First-principles data

monoclinic HfO2 [P21/c], C on O's site next to W on Hf's site, charge -1, spin 1/2, on the O site with 4 Hf at a mean 2.20 Å, about C1 symmetry, nucleus: Hf with 7 O at 2.04 to 2.27 Å, 3.43 Å from the atom with the most spin; HSE06 (remark: hardly checked against measurements for such a metal; the isotropic part lacks core polarization); A_iso(¹⁷⁷Hf): 16.8 MHz; ¹⁷⁷Hf anisotropic hyperfine parameter b (A∥ = a + 2b): -0.42 MHz